First-principles data

We ran PBEsol+DMFT on a neutral Co vacancy (14-fold site) in PtCoGe in P3m1 (36-atom cell) and found that its largest lasting moment of a d shell in the paramagnet is 0.439 μB and its largest instantaneous moment of a d shell is 1.481 μB.
When AsGa₄InP₄ in Imm2 is calculated with r2SCAN meta-GGA, the lattice constant a is 3.941 Å, the lattice constant b is 3.941 Å and the lattice constant c is 28.04 Å.
When a (100)-oriented CaF₆Mn surface in C2/m (7.8-Å-thick slab) is calculated with DFT (PBEsol), the electron affinity is 5.94 eV.
We ran HSE06 hybrid DFT on a (101̄0)-oriented ruthenium monoboride surface in P6₃/mmc (7.4-Å-thick slab) and found that its computed band gap is 0.00 eV.
We ran SevenNet-l3i5+D3(BJ) (machine-learned potential) on a neutral P vacancy (V_P) (site 2 of 4) in Al₄CdP₄Se in R3m (40-atom cell, chemical potentials of the pure elements) and found that its defect formation energy is 4.19 eV.
We ran vdW-DF3-opt1 on a substitutional Si impurity at the Bi site (Si_Bi) in anti-Ruddlesden–Popper Bi₂Ca₄O (1 of 10 replaced) and found that its computed widest gap near the Fermi level is 0.772 eV and its computed gap between filled and empty levels is 0.000 eV.
When a neutral La vacancy (V_La) in LaMgRh₄ in F4̄3m (24-atom simulation cell) is calculated with r2SCAN meta-GGA, the mean outward shift of the defect site's first shell of neighbours is -0.216 Å and the largest shift of a host atom is 0.979 Å.
When a substitutional Pt impurity at the Zn site (Pt_Zn) in Ba₂O₃Zn in C2/c (1 of 4 replaced) is calculated with HSE06 hybrid DFT, the substitution energy is 3.26 eV.